Calculated properties

Q: What does rev-vdW-DF2 give for the band of the antisymmetric Si-C stretch of CH3 bonded to Si (mixed with the rock of CH3 bonded to Si; skeletal bend at Si bonded to two C, N and O; one mode per cell) at the reacting site after the step O-H* + SiMe3(NC4H8) → O-SiMe2(NC4H8)* + CH4 on low-cristobalite SiO$_{2}$(101) (single-silanol coverage: 4.9 nm⁻²) (slab model with a cell area of 1.6 nm²) (remark: such values missed their lab check in r2SCAN+rVV10; the product may have lower forms)?
A: The harm. freq. is 788 cm^-1.

Q: What does PBEsol give for the band of the bend of SiH bonded to three Si (4 modes per cell) at the reacting site after the step Br* + H* → HBr(g) (at two bonded surface atoms (Ge-Br and Ge-H)) on (110)-oriented silicon with hydrogen surface termination outside the reaction site (slab model with a cell area of 1.3 nm²) (remark: the product may have lower forms)?
A: The intensity-weighted mean harmonic frequency is 590 cm^-1.